Simulation summary

compound	symmetry	functional	result
Ti₆CuSn₂	P-62m	r2SCAN meta-GGA	density of states at the Fermi level with spin-orbit coupling 0.62 per eV per atom
TaRuPd₂	P4/mmm	r2SCAN meta-GGA	L* 84; CIELAB a* (+ red, − green) -1; CIELAB b* 2; C*_ab 2
Cs2PuI4Br2	C2/m	r2SCAN+rVV10	electron effective mass m* 16.00 m0
La₈RhIr₃Au₄	R-3m	r2SCAN meta-GGA	formation energy from the elements -0.8 eV per atom